Calculated properties

formula & symmetry & functional & formation energy per atom [eV per atom] \\
\hline
ZnIn4SnN6 & Cm & SevenNet-0 (machine-learned potential) & 0.04 \\